{"formula": "alpha-BeH2", "sg": "Ibam", "xc": "DFT (r2SCAN)", "elastic stiffness C44 [GPa]": 33.5, "elastic stiffness C55 [GPa]": 14.7, "elastic stiffness C66 [GPa]": 25.0}
{"formula": "Mg₂Ag₃Au₂", "sg": "C2/m, No. 12", "xc": "DFT (r2SCAN)", "elastic stiffness C11 [GPa]": 144, "elastic stiffness C12 [GPa]": 88.1, "elastic stiffness C13 [GPa]": 66.6, "elastic stiffness C22 [GPa]": 124, "elastic stiffness C23 [GPa]": 77.7, "elastic stiffness C33 [GPa]": 140}
{"formula": "LaAu₅", "sg": "F4̄3m, No. 216", "xc": "DFT (r2SCAN)", "elastic stiffness C11 [GPa]": 148, "elastic stiffness C12 [GPa]": 107, "elastic stiffness C44 [GPa]": 16.7}
{"formula": "Ti₄GeAs₇", "sg": "Pm, No. 6", "xc": "DFT (r2SCAN)", "elastic stiffness C11 [GPa]": 223, "elastic stiffness C12 [GPa]": 65.6, "elastic stiffness C13 [GPa]": 66.0, "elastic stiffness C22 [GPa]": 225, "elastic stiffness C23 [GPa]": 61.2, "elastic stiffness C33 [GPa]": 229}